Computed values

Formula	Symmetry	System	Method	Remark	Result	measured
AuTa8(110) surface	I4/mmm, no. 139	20.4 Å thin film	hybrid DFT (HSE06)	doubtful: it includes the strain energy of another functional's geometry	surface energy 3.12 J/m2	-
Nb5Se4(101) surface	I4/m, no. 87	6.4 Å thin film	DFT (PBEsol)	-	work function 3.83 eV	-
In2Te(010) surface	C2/m, no. 12	10.9 Å thin film	hybrid DFT (HSE06)	doubtful: it includes the strain energy of another functional's geometry	surface energy 0.25 J/m2	-
stannic sulfide (SnS2)	R-3m, no. 166	two-dimensional crystal, 2 layers thick	HSE12s	-	electron affinity 5.03 eV	SnS2 (P-3m1): electron affinity = 4.2 eV